Calculated properties

Formula	Symmetry	Case	Functional	Remark	Result
ordered CdSe$_{0.25}$Te$_{0.75}$	P3m1	-1% biaxial strain in the (0001) plane	PBEsol	doubtful: the gap is so narrow that the bands may be inverted	hole mass (harmonic mean over directions) 0.125 m_e
Nb2 O10 P1 Ta1	P4mm	on the lattice of TaNb2VO10	PBEsol	-	hole mass (harmonic mean over directions) 1.583 m_e
GeSi6C7	R3m	on the lattice of SnSi6C7	PBE	-	hole mass (harmonic mean over directions) 0.633 m_e
low quartz (SiO$_{2}$)	-	at 5 GPa	PBE	doubtful	hole mass (harmonic mean over directions) 3.247 m_e
Mg2Ge2N3Cl3	R3	-	r2SCAN	-	hole mass (harmonic mean over directions) 1.373 m_e
In1 N3 Sc1 Y1	I4mm	-	optB86b-vdW	-	hole mass (harmonic mean over directions) 0.390 m_e
Al5 Ga1 P6	Cm	+3% biaxial strain in the (100) plane	PBEsol	-	hole mass (harmonic mean over directions) 0.308 m_e; energy relative to the unstrained cell 13.69 meV/atom; mean in-plane stress, positive in tension 3.500 GPa
Cd2 Mg1 Se6 Zn3	P31m	-1.2% uniaxial strain along [1-100]	PBE+U	-	hole mass (harmonic mean over directions) 0.358 m_e
O5 Ta2	Cmmm	-	PBE	-	hole mass (harmonic mean over directions) 2.232 m_e
O1 Se1 Tl1 Y1	Pmm2	-0.8% biaxial strain in the (010) plane	PBEsol	-	hole mass (harmonic mean over directions) 0.498 m_e
As1 O8 P1 Sc2	I$\bar{4}$m2	+3% uniaxial strain along [100], other dimensions held	optB88-vdW	-	hole mass (harmonic mean over directions) 3.024 m_e
Al7 As4 P3	C2	-	PBE	-	hole mass (harmonic mean over directions) 0.284 m_e
Pt1 S2 Se2 Zr1	-	free-standing 2D crystal, +3.2% biaxial strain in its plane	r2SCAN	-	hole mass (harmonic mean over directions) 0.835 m_e
cubic SrSnO$_{3}$	Pm$\bar{3}$m	-	revPBE	doubtful	hole mass (harmonic mean over directions) 1.087 m_e
ordered K$_{3}$Ta$_{0.5}$Nb$_{0.5}$S$_{8}$	C2	-	PBE	-	hole mass (harmonic mean over directions) 1.756 m_e
Al1 B3 N4	Imm2	at 1 GPa	PBE+D3(BJ)	doubtful	hole mass (harmonic mean over directions) 1.107 m_e
LaYAl2O6	I-42m	+1.6% uniaxial strain along [100]	PBE	doubtful	hole mass (harmonic mean over directions) 1.070 m_e
Al1 Ba2 O6 Ta1	P4/mmm	-	r2SCAN	doubtful	hole mass (harmonic mean over directions) 1.449 m_e
Al2 Ge1 O7 Si1	Cm	+1% biaxial strain in the (001) plane	r2SCAN	doubtful	hole mass (harmonic mean over directions) 2.784 m_e
Sc2Ga3AlN6	P3m1	-	PBEsol	-	hole mass (harmonic mean over directions) 0.685 m_e
Ge1 N4 Si2	P2$_{1}$/m	-	PBEsol	-	hole mass (harmonic mean over directions) 1.112 m_e
Sc4In2GaAlN8	Cm	+1.5% uniaxial strain along [010]	PBEsol	-	hole mass (harmonic mean over directions) 0.559 m_e; energy relative to the unstrained cell 2.439 meV/atom; uniaxial stress, positive in tension 4.896 GPa
ordered BaZr$_{0.5}$Ti$_{0.5}$O$_{3}$	Fm$\bar{3}$m	at 5 GPa	r2SCAN	doubtful	hole mass (harmonic mean over directions) 1.219 m_e
Al2 Ba1 O6 Zr1	R32	at 3 GPa	PBE	-	hole mass (harmonic mean over directions) 1.047 m_e